Calculated properties

1. Sc6Co2In in Immm: r2SCAN modulus of rigidity 40 GPa, Young's modulus 101 GPa
2. Ru3Rh in P63/mmc: r2SCAN modulus of rigidity 177 GPa, Young's modulus 450 GPa
3. AlF3 in Cmcm: r2SCAN modulus of rigidity 67 GPa, Young's modulus 140 GPa
4. Ca2NdTaO6 in Pc: r2SCAN modulus of rigidity 70 GPa, Young's modulus 180 GPa
5. Ba3TaAs3O in Pnma: r2SCAN modulus of rigidity 17 GPa, Young's modulus 46 GPa
6. ScIrGe in P-62m: r2SCAN modulus of rigidity 96 GPa, Young's modulus 243 GPa
7. Ca2Co12P7 in P-6: r2SCAN modulus of rigidity 110 GPa, Young's modulus 275 GPa
8. KGdS4 in P4/nbm: r2SCAN modulus of rigidity 26 GPa, Young's modulus 66 GPa
9. AcHg2In in Cmcm: r2SCAN+rVV10 modulus of rigidity 6 GPa, Young's modulus 18 GPa
10. Chevrel-phase Mo3S4: r2SCAN modulus of rigidity 28 GPa, Young's modulus 75 GPa
11. Mn5PdS8 in F-43m: r2SCAN modulus of rigidity 21 GPa, Young's modulus 58 GPa
12. MgCdZn2O4 in I-42m: r2SCAN modulus of rigidity 35 GPa, Young's modulus 96 GPa
13. Sr3Nb2O7 in I4/mmm: r2SCAN modulus of rigidity 78 GPa, Young's modulus 201 GPa
14. Cu2CoSiO5 in C2/m: r2SCAN+U modulus of rigidity 42 GPa, Young's modulus 112 GPa
15. Ba2MgCoV2F14 in C2/c: r2SCAN+U modulus of rigidity 25 GPa, Young's modulus 67 GPa
16. Sc5SbSe4 in Immm: r2SCAN modulus of rigidity 45 GPa, Young's modulus 114 GPa